Compound  System  Method  Remark  Core-level In 3d5/2 binding-energy shift (relative to the substrate's own line) [eV]
fluorinated (111) face of bixbyite-structured In2O3 carrying 3.4 bridging fluorine atoms per square nanometer  surface In atom (bonded to 4 O, and to 2 F of the adsorbate; 1.1 Å below the adsorbate-free surface's top heavy atom; one of 2 alike) beside reacted MoF6 (split into F5MoO (with O from the slab, on In) and F (on In)), coverage 0.56 per nm²  HSE06 ΔSCF on r2SCAN+rVV10 geometries  its lab check passed, but had no case like this; other products may be lower  0.44